{"formula": "Li₂AsPS₆", "sg": "Cm, no. 8", "case": "+3% equibiaxial strain in (100), other strain components zero", "xc": "GW (G0W0@PBE)", "calculated minimum direct energy gap [eV]": 3.340}
{"formula": "K₄Li₂AsP", "sg": "Amm2, no. 38", "case": "ε_biax = +1.5% in the (001) plane", "xc": "PBE", "average in-plane stress (tensile positive) [GPa]": 0.463}
{"formula": "W2MoO9", "sg": "Cmmm", "xc": "MACE-MPA-0 (machine-learned potential)", "V/N [A^3/atom]": 16}
{"formula": "RuPtPdNi", "sg": "Pmmm, no. 47", "case": "+1.5% [001]/[010] shear strain", "xc": "PBE", "calculated band gap [eV]": 0.0}